Computed values

Within r²SCAN, Zr at the Nb position (ZrNb) in tetragonal Mo3Nb2Hf (space group #123) (1/8 substitution) is found to have an electronic DOS in a window of about ±0.4 eV centered on the Fermi energy of 1.073 states/eV per atom. The (0 0 1) surface plane of tetragonal Zn2Fe (space group #141) (thickness t = 21.8 Å) was studied in HSE, where its electronic DOS in a window of about ±0.2 eV centered on the Fermi energy equals 0.207 states/eV per atom, its spin polarization near E_F equals 3.24 % and its maximum atom-resolved spin moment equals 3.030 μ_B. Within GGA-PBEsol, Ge substituting for Si (5-fold site) in CaZrFe4Si4 (space group P4/mmm) (1 in 16) (remark: doubtful: the cells may be in different spin or electronic states, so their differences needn't come from the stated change) is found to have a lattice parameter along the a axis of 3.843 Å, a c of 9.591 Å and a relative change in volume per atom of 0.456 %. Within HSEsol, monoclinic InCuBa3 (space group #12) is found to have an electronic DOS in a window of about ±0.2 eV centered on the Fermi energy of 0.823 states/eV per atom. monoclinic ReNb8N9 (space group #8) (intermediate pair configuration) was studied in GGA-PBEsol (remark: doubtful: the cell, or its vacuum, may be too small for this result), where its E(pair) − E(isolated defects) equals 0.202 eV. The (1 1 0) surface plane of tetragonal RbCsBr2F2 (space group #107) (thickness t = 11.8 Å) was studied in SevenNet-l3i5+D3(BJ) (machine-learned potential), where its γ_surf equals 0.17 J/m². Within LDA, a neutral B interstitial in V8Zn (space group I4/mmm) (27-atom cell, Zn-rich) (remark: doubtful: it includes the strain energy of another functional's geometry) is found to have a formation energy E_f of 0.51 eV. Within HSE, a neutral Sb vacancy defect (VSb) in tetragonal YLa2Sb2 (space group #127) (30-site supercell) is found to have an electronic DOS in a window of about ±0.4 eV centered on the Fermi energy of 0.784 states/eV per atom. The (0 1 0) surface plane of orthorhombic AlIn4P2Sb3 (space group #44) (thickness t = 4.4 Å) was studied in HISS+SOC, where its theoretical E_g^dir equals 1.269 eV. Within PET-OMAD-S (machine-learned potential), Bi substituting for Te (site 2 of 3) in Zr2Ti2Se5Te3 (space group P1) (1 in 9) (remark: doubtful: it includes the strain energy of another functional's geometry) is found to have an energy of substitution of 1.24 eV. HfTiInAl (space group I4/mmm) was studied in HISS, where its cell volume per atom equals 18.8 Å³/atom. A thin (100)-oriented layer of NiIr3 (thickness ≈ 8 Å) was studied in LDA, where its WF equals 5.25 eV.